DFT results

Mg12Ag6Al (R-3); r2SCAN meta-GGA; imaginary dielectric function ε2 (interband only) at 0.5 eV: 123; imaginary dielectric function ε2 (interband only) at 0.75 eV: 56; imaginary dielectric function ε2 (interband only) at 1 eV: 44; imaginary dielectric function ε2 (interband only) at 1.25 eV: 36; imaginary dielectric function ε2 (interband only) at 1.5 eV: 29; imaginary dielectric function ε2 (interband only) at 2 eV: 14